Q: What does SCAN+rVV10 give for Sc2SeS (space group R-3m) (remark: doubtful: it includes the strain energy of another functional's geometry)?
A: The E_f is -2.00 eV/atom.

Q: What does PBEsol+D3(BJ) give for Hg4Br5ClI2 (space group Fmm2) (remark: doubtful: it includes the strain energy of another functional's geometry)?
A: The mixing enthalpy with respect to Pmm2 Hg2Br3I and Pmm2 Hg2Cl3I is 1.029 meV per atom.

Task: estimate the r2SCAN meta-GGA result for NaAgLiSb (space group P63mc) (-1% (0001) biaxial strain).
Answer: elastic strain energy 1.276 meV per atom and avg. in-plane stress (+ = tension) -0.942 GPa

Q: What does PET-OMat-S (machine-learned potential) give for Ti2TaMo3 (space group P4mm) (remark: without LO-TO splitting)?
A: The highest optical phonon frequency at Γ is 262 cm^-1.

Q: What does GGA-PBEsol give for KBaSb (space group F-43m)?
A: The Poisson's ratio (Hill) is 0.300, the longitudinal wave velocity of the polycrystalline aggregate is 3.043 km s⁻¹, the shear sound speed (polycrystalline) is 1.626 km s⁻¹ and the elastic-constant Debye temperature T_D is 152.4 K.

Task: estimate the HSE06 hybrid DFT result for Cs2Na3LiSbAs (space group Pm).
Answer: lowest q = 0 optical phonon frequency ν_opt (minus sign if imaginary) 29.13 cm^-1

Task: estimate the r2SCAN meta-GGA result for PtFe2Ni (space group R-3m).
Answer: volume per atom 12.8 Å³ per atom

Q: What does GGA-PBEsol give for Sr2Ru4Ge2AsP (space group Amm2)?
A: The volume per atom is 18.2 Å³ per atom.

Q: What does GGA-PBEsol give for FeNi2CuN (space group P4/mmm)?
A: The density of states within about 0.4 eV of the Fermi energy is 0.944 states/eV per atom, the degree of spin polarisation around E_F is -38.17 %, the highest Γ-point phonon frequency of the simulation cell is 730.4 cm^-1 and the largest local magnetic moment (spin contribution) is 2.167 μB.

Task: estimate the HSE06 hybrid DFT result for Ta3N2 (space group R-3c).
Answer: volume per atom 12.2 Å³ per atom

Q: What does HISS give for TiMnTe4 (space group P-3m1) (at a pressure of 1.5 GPa)?
A: The magnetic moment is 0.52 Bohr magnetons per atom.

Q: What does PBEsol+DMFT give for Fe2Sb2O7 (space group C2/m) (cell parameters taken from Fe2As2O7)?
A: The calculated energy gap is 0.35 eV.